{"compound": "a-HfO₂ with a surface OH coverage of 6.7 per nm²", "system": "reaction [C2H4S2]H* + Hf(NMe2)4 → [C2H4S2]Hf(NMe2)3* + HNMe2 (Hf(NMe2)4 = tetrakis(dimethylamido)hafnium) at a full inhibitor layer of 1,2-ethanedithiol (bound by ethanedithiol + OH* → C2H5S2* + H2O; 3.3 per nm²), 1.19 nm² supercell", "method": "optB88-vdW//r²SCAN+rVV10", "remark": "not checked against measurements; one patch of a glass that a learned potential made", "ETS relative to the separated reactants [eV]": -0.71, "surface reaction barrier starting from the adsorbed state [eV]": 0.34, "energy change of reaction from isolated reactants to adsorbed products [eV]": -1.82, "ΔE, separated reactants → separated products [eV]": -0.96}
{"compound": "bare W(110)", "system": "reaction Mo(MeCp)(CO)2(NO) → Mo(MeCp)(CO)(NO)* + CO* (Mo(MeCp)(CO)2(NO) = dicarbonyl(methylcyclopentadienyl)(nitrosyl)molybdenum) at a full inhibitor layer of butanethiol (bound by BuSH → C4H9S* + ½ H2; 6.1 per nm²), 1.48 nm² cell", "method": "r²SCAN+rVV10", "remark": "not checked against measurements; the inhibitors move aside, over an unknown barrier; the top may be a constrained point on the way into the layer", "ETS relative to the separated reactants [eV]": 4.65, "change in transition-state energy due to the inhibitor (inhibited − uninhibited, most favorable site on each) [eV]": 11.26}
{"compound": "clean (100)-oriented TiN surface", "system": "reaction [I]* + Ru(EtCp)2 → EtCp* + [I]Ru(EtCp)* (Ru(EtCp)2 = bis(ethylcyclopentadienyl)ruthenium) at a full inhibitor layer of iodoethane (bound by EtI → C2H5* + I*; 1.7 per nm²), less one molecule per cell,, 1.78 nm² supercell", "method": "r²SCAN+rVV10", "remark": "not checked against measurements", "ETS relative to the separated reactants [eV]": 0.49, "surface reaction barrier starting from the adsorbed state [eV]": 2.04, "energy change of reaction from isolated reactants to adsorbed products [eV]": -0.23, "ΔE, separated reactants → separated products [eV]": 1.95}
{"compound": "clean (111) facet of Cu", "system": "reaction HfCp(NMe2)3 → Hf(C5H5)(NMe2)2* + NMe2* (HfCp(NMe2)3 = (cyclopentadienyl)tris(dimethylamido)hafnium) at a full inhibitor layer of butyltrihydroxysilane (bound by Si(nBu)(OH)3 → SiC4H11O3* + ½ H2; 5.4 per nm²), 1.48 nm² supercell", "method": "optB88-vdW//r²SCAN+rVV10", "remark": "not checked against measurements; a surface atom is drawn up, over an unknown barrier; from a constrained structure, not a true saddle; its electronic state is in doubt; the reference layer relaxed to a lower form", "ETS relative to the separated reactants [eV]": 2.57, "surface reaction barrier starting from the adsorbed state [eV]": 3.32, "change in transition-state energy due to the inhibitor (inhibited − uninhibited, most favorable site on each) [eV]": 2.96}
{"compound": "clean (0001) facet of Ru", "system": "reaction [C5H14NSi]* + Ru(acac)3 → acac* + [C5H14NSi]Ru(acac)2* (Ru(acac)3 = tris(acetylacetonato)ruthenium) at a full inhibitor layer of (dimethylamino)trimethylsilane (bound by SiMe3(NMe2) → SiC5H14N* + ½ H2; 1.9 per nm²), 1.57 nm² supercell", "method": "optB88-vdW//r²SCAN+rVV10", "remark": "not checked against measurements; from a constrained structure, not a true saddle", "ETS relative to the separated reactants [eV]": 2.66, "surface reaction barrier starting from the adsorbed state [eV]": 3.87}
{"compound": "amorphous SiO2 with 4.1 OH per nm²", "system": "reaction O-H* + Ru(tmm)(CO)3 → O-Ru(CO)3(tmm·H)* (Ru(tmm)(CO)3 = tricarbonyl(trimethylenemethane)ruthenium) at a full inhibitor layer of benzoic acid (bound by PhCOOH + OH* → C7H5O2* + H2O; 3.4 per nm²), 1.45 nm² cell", "method": "r²SCAN+rVV10", "remark": "not checked against measurements; from a constrained structure, not a true saddle; one patch of a glass that a learned potential made; other bonds change too; the slab has a lower form", "ETS relative to the separated reactants [eV]": 2.50, "surface reaction barrier starting from the adsorbed state [eV]": 3.10, "change in transition-state energy due to the inhibitor (inhibited − uninhibited, most favorable site on each) [eV]": 2.33}